Computed values

Formula	System	Theory	Remark	Result
a-HfO₂ with an OH site density of 6.7 sites/nm²	reaction O-[C3H7Cl2Si]* + HfCp(NMe2)3 → O-Hf(C5H5)(NMe2)2* + [C3H7Cl2Si]NMe2 (HfCp(NMe2)3 = (cyclopentadienyl)tris(dimethylamido)hafnium) at a full inhibitor layer of trichloro(propyl)silane (bound by Si(nPr)Cl3 + H* → SiC3H7Cl2* + HCl; 2.5 per nm²), 1.19 nm² of surface per supercell	ωB97M-V//r2SCAN+rVV10	not checked against measurements; from a constrained structure, not a true saddle; one patch of a glass that a learned potential made	ΔETS (vs. separated reactants) 2.62 eV; activation energy from the adsorbed state 3.55 eV
a-SiO₂ with an OH site density of 4.1 sites/nm²	reaction MoOF4 → MoOF3* + F* at a full inhibitor layer of (dimethylamino)trimethylsilane (bound by SiMe3(NMe2) + H* → SiC3H9* + C2H7N; 2.8 per nm²), 1.45 nm² of surface per supercell	r2SCAN+rVV10	not checked against measurements; an unconfirmed saddle; one patch of a glass that a learned potential made; the slab has a lower form	ΔETS (vs. separated reactants) 0.43 eV; activation energy from the adsorbed state 0.94 eV; ETS(inhibited) − ETS(uninhibited), each at its best site 0.68 eV
clean (0001) facet of Ru	reaction HfCp(NMe2)3 → Hf(C5H5)(NMe2)2* + NMe2* (HfCp(NMe2)3 = (cyclopentadienyl)tris(dimethylamido)hafnium) at a full inhibitor layer of pivalic acid (bound by tBuCOOH → C5H9O2* + ½ H2; 3.8 per nm²), 1.57 nm² of surface per supercell	rev-vdW-DF2//r2SCAN+rVV10	not checked against measurements; from a constrained structure, not a true saddle; the inhibitors move aside, over an unknown barrier	ΔETS (vs. separated reactants) 4.80 eV; activation energy from the adsorbed state 5.35 eV; ETS(inhibited) − ETS(uninhibited), each at its best site 6.57 eV
vitreous Si₃N₄	reaction Si-N + H2 → Si-H + H-N of one molecule with one Si-N bond, one representative bond, d(Si–N) = 1.75 Å, forming ∠Si–N–Si = 113° and 123°, attacked Si bound to 4 N, leaving N to 3 Si	r2SCAN on r2SCAN+rVV10 geometries	barely checked against measurements; a learned potential made the glass; probably about 0.2 eV too low, to judge by coupled cluster on molecules; the attacked bond doesn't fully break	energy of the transition state with respect to the separated reactants (free molecule and glass) 2.54 eV; Ea (from the molecule's lowest state next to the bond) 1.46 eV
amorphous Al2O3 with 7.2 OH per nm²	reaction [C2H5O]* + MoO2Cl2 → Cl* + [C2H5O]MoO2Cl at a full inhibitor layer of ethanol (bound by EtOH + OH* → C2H5O* + H2O; 5.4 per nm²), less one molecule per cell,, 1.11 nm² cell	HSE06-D3(BJ)//r2SCAN+rVV10	not checked against measurements; one patch of a glass that a learned potential made; the slab has a lower form	ΔETS (vs. separated reactants) -0.63 eV; activation energy from the adsorbed state 0.32 eV; reaction energy from the separated reactants to the adsorbed products -0.96 eV; reaction energy from the separated reactants to the separated products -0.39 eV
clean (110) facet of W	reaction HfCl4 → HfCl3* + Cl* at a full inhibitor layer of butanoic acid (bound by nPrCOOH → C4H7O* + O* + ½ H2; 4.0 per nm²), 1.48 nm² of surface per supercell	rev-vdW-DF2//r2SCAN+rVV10	not checked against measurements; a lower path may exist; from a constrained structure, not a true saddle; the inhibitors move aside, over an unknown barrier; the top may be a constrained point on the way into the layer	ΔETS (vs. separated reactants) -0.46 eV; ETS(inhibited) − ETS(uninhibited), each at its best site 2.16 eV